Simulation summary

cobalt platinum silicide CoPt₂Si₆ [I4/mmm, no. 139] by PET-OMat-S (machine-learned potential) => lowest q = 0 optical phonon frequency ν_opt (minus sign if imaginary) 65.52 cm^-1
NiAl2 [I4/mmm], +4.5% shear strain between [001] and [100] by DFT-PBEsol => lowest q = 0 optical phonon frequency ν_opt (minus sign if imaginary) 181.2 cm^-1
C15 CaPd2 [Fd-3m], at 4 GPa by MACE-MPA-0 (machine-learned potential) => lowest q = 0 optical phonon frequency ν_opt (minus sign if imaginary) 68.06 cm^-1
SnWO5 [Amm2] by SevenNet-0 (machine-learned potential) => lowest q = 0 optical phonon frequency ν_opt (minus sign if imaginary) -59.61 cm^-1
wurtzite aluminum antimonide [P6₃mc, no. 186], (10-10) in-plane biaxial strain of -2.25% by WC => lowest q = 0 optical phonon frequency ν_opt (minus sign if imaginary) 36.89 cm^-1
NbTa [P4/mmm] by DFT-PBE => lowest q = 0 optical phonon frequency ν_opt (minus sign if imaginary) 115.0 cm^-1
HfSiW₂O₁₀ [Pmm2, no. 25] by PET-OMat-S (machine-learned potential) => lowest q = 0 optical phonon frequency ν_opt (minus sign if imaginary) -454.0 cm^-1
yttrium scandium gallium nitride YScGaN₃ [P3m1, no. 156] by DFT (r2SCAN) => lowest q = 0 optical phonon frequency ν_opt (minus sign if imaginary) 88.84 cm^-1, average ε∞ 8.490, static refractive index n(0) averaged over directions 2.914
barium zinc fluoride [Cmc2₁, no. 36], uniaxial strain ∥ [100]: +1%, transverse dimensions constant by DFT (r2SCAN) => lowest q = 0 optical phonon frequency ν_opt (minus sign if imaginary) 52.38 cm^-1, average ε∞ 2.401, static refractive index n(0) averaged over directions 1.550 [observed: unstrained BaZnF4 (Cmc21): refractive index = 1.507 (at 1060 nm, middle principal value)]
Si2GeSn [P3m1], -1.5% uniaxial strain along [1-100] by GFN1-xTB (tight binding) => lowest q = 0 optical phonon frequency ν_opt (minus sign if imaginary) 49.06 cm^-1
L12 Pd3Sn [Pm-3m] by MACE-MPA-0 (machine-learned potential) => lowest q = 0 optical phonon frequency ν_opt (minus sign if imaginary) 103.1 cm^-1
ordered In₀.₅Ga₀.₅P [P-4m2, no. 115], using the InGaAs₂ cell parameters by DFT-PBE => lowest q = 0 optical phonon frequency ν_opt (minus sign if imaginary) 83.14 cm^-1
ordered InP₀.₄As₀.₆ [Imm2, no. 44], (010) in-plane biaxial strain of -1% by PET-MAD-S 1.6 (machine-learned potential) => lowest q = 0 optical phonon frequency ν_opt (minus sign if imaginary) 45.20 cm^-1
TlInPAs [Pmm2, no. 25] by DFT-PBE => lowest q = 0 optical phonon frequency ν_opt (minus sign if imaginary) 39.77 cm^-1
ordered W₀.₅Mo₀.₅SeTe [P-6m2, no. 187], +0.75% uniaxial strain parallel to [1-100] by rVV10 => lowest q = 0 optical phonon frequency ν_opt (minus sign if imaginary) 21.35 cm^-1
lithium iron palladium oxide Li₃Fe₃PdO₈ [R-3m, no. 166] by PET-OMat-S (machine-learned potential) => lowest q = 0 optical phonon frequency ν_opt (minus sign if imaginary) 111.2 cm^-1
indium gallium oxide InGaO₃ [R-3, no. 148], (0001) in-plane biaxial strain of +1% by SevenNet-l3i5+D3(BJ) (machine-learned potential) => lowest q = 0 optical phonon frequency ν_opt (minus sign if imaginary) 129.1 cm^-1
CrW₃C₂N₂ [Fmm2, no. 42] by DFT-PBEsol => lowest q = 0 optical phonon frequency ν_opt (minus sign if imaginary) 161.9 cm^-1
Zn2HfGeO6 [R3] by MACE-MPA-0 (machine-learned potential) => lowest q = 0 optical phonon frequency ν_opt (minus sign if imaginary) 48.26 cm^-1
ordered Sc₀.₅Ga₀.₂₅Al₀.₂₅N [Cm, no. 8] by DFT-PBE => lowest q = 0 optical phonon frequency ν_opt (minus sign if imaginary) 113.3 cm^-1
Mg2Zn2TeSe3 [R3m] by DFT-PBEsol => lowest q = 0 optical phonon frequency ν_opt (minus sign if imaginary) 31.79 cm^-1
Te₂MoO₉ [Cmmm, no. 65] by SevenNet-l3i5 (machine-learned potential) => lowest q = 0 optical phonon frequency ν_opt (minus sign if imaginary) -268.4 cm^-1
intermetallic TaNi₂ [I4/mmm, no. 139], under an applied pressure of 15 GPa by PET-MAD-S 1.6 (machine-learned potential) => lowest q = 0 optical phonon frequency ν_opt (minus sign if imaginary) 198.0 cm^-1
rhombohedral aluminum trifluoride by DFT (r2SCAN) => lowest q = 0 optical phonon frequency ν_opt (minus sign if imaginary) 119.4 cm^-1, average ε∞ 1.929, static refractive index n(0) averaged over directions 1.389, signed birefringence (nε − nω) 0.001 [observed: refractive index = 1.38 (average index)]